formula & symmetry & case & theory & remark & result \\
\hline
Cs2CaF4(001) slab & I4/mmm, No. 139 & 14.7-Å-thick slab & LDA & - & valence band maximum below the vacuum level 6.05 eV \\
ZrTiSb2 & P21 & (001) surface, 11.0 Å film & MS-PBEl & - & DOS near E_F (about ±0.2 eV) 0.577 states/eV per atom \\
NbPd9Al2 & P4/mmm, No. 123 & In at the Pd position (site 2 of 4), 1 out of 36 & HISS & - & DOS near E_F (about ±0.4 eV) 0.144 states/eV per atom \\
Nb14WZn & P4/mmm & neutral H interstitial, 32-atom cell, from the pure elements & r²SCAN+SOC & doubtful: it includes the strain energy of another functional's geometry & defect formation enthalpy ΔH_f -0.43 eV \\
Rb2ZrCl4Br2(101) slab & I4/m, No. 87 & 17.9-Å-thick slab & r2SCAN & - & E_vac − E_CBM 3.33 eV \\
YTi2Al4 & I4/mmm, No. 139 & - & r²SCAN+SOC & - & atomic volume 18.3 Å3/atom \\
Zr3RhN & Cmcm, No. 63 & - & r²SCAN+SOC & - & calculated E_gap 0.00 eV \\
HfGe2Si3N8 & R-3m, No. 166 & - & B3LYP & - & calculated widest band gap in the vicinity of the Fermi level 2.796 eV; calculated gap between the highest occupied and lowest unoccupied levels 2.796 eV \\
Sc4ZrRh5 & P4/mmm, No. 123 & - & r²SCAN+D3(BJ) & - & atomic volume 16.5 Å3/atom \\
MgYIr4 & F-43m, No. 216 & - & OFR2 & - & DOS near E_F (about ±0.4 eV) 0.802 states/eV per atom \\
MgCd3Ta4Cu16 & P-43m & - & r2SCAN & - & mass density 10.65 g/cm³; mean nearest-neighbour (NN) spacing 2.560 Å; lattice parameter a 6.895 Å; average distance between Mg and its 16 nearest neighbours 2.873 Å; average distance between Cd and its 16 nearest neighbours 2.897 Å \\
CdZnS2 & Pna21 & (010) surface, 11.9 Å film & WC & - & E_vac − E_CBM 4.22 eV \\
Sc4NiCu3 & P4/mmm, No. 123 & neutral antisite Ni on the Cu sublattice (site 2 of 2), pure-element reservoirs, 32-atom supercell & LDA & doubtful: it includes the strain energy of another functional's geometry & defect formation enthalpy ΔH_f -0.25 eV \\
ordered Zr0.5Ti0.5O2(001) slab & C2/m, No. 12 & 7.2-Å-thick slab & r2SCAN & - & E_vac − E_CBM 3.12 eV \\
Ta3Cr & - & (110) film, about 9 Å thick & vdW-DF-cx & - & DOS near E_F (about ±0.2 eV) 1.030 states/eV per atom \\
ordered Ba0.5Sr0.5Zn & R3m, No. 160 & neutral Ba vacancy, pure-element reservoirs, 28-atom supercell & r²SCAN+SOC & - & defect formation enthalpy ΔH_f 1.64 eV \\
Sr6AuN & C2/m, No. 12 & S at the N position, 1 out of 4 & PBEsol & - & DOS near E_F (about ±0.4 eV) 0.803 states/eV per atom \\
Mg3Ir2Ag & P4/mmm & (110) surface, 4.5 Å film & optB88-vdW & doubtful & DOS near E_F (about ±0.2 eV) 0.910 states/eV per atom \\
Mg7ZnO8 & P4/mmm & - & HSE06 & - & calculated widest band gap in the vicinity of the Fermi level 4.827 eV; calculated gap between the highest occupied and lowest unoccupied levels 4.827 eV \\
Cs2ZnPo2 & C2/c, No. 15 & Ga at the Zn position, 1 out of 6 & PBEsol & - & lattice parameter a 10.77 Å; unit cell dimension b 15.40 Å; lattice constant c 7.334 Å; mean dopant-site bond length (CN = 4) 2.897 Å; relative change in volume per atom 0.802 % \\
In3AlAsSb3 & P3m1, No. 156 & Zn at the Al position, 1 out of 4 & HSE06 & - & DOS near E_F (about ±0.4 eV) 0.140 states/eV per atom \\
Au3InAl & P2_1/m, No. 11 & - & LDA & doubtful: it includes the strain energy of another functional's geometry & enthalpy of formation -0.23 eV/atom \\
Ni2CuIn2 & P-3m1 & Co substituting for Cu, 1 in 6 & PBEsol & - & DOS near E_F (about ±0.4 eV) 0.634 states/eV per atom; spin polarization near the Fermi level -13.84 %; largest single-site spin moment (m_max) 1.770 Bohr magnetons \\
Ag3Cu(001) slab & P4/nmm, No. 129 & 15.3-Å-thick slab & r²SCAN+SOC & - & WF 4.14 eV \\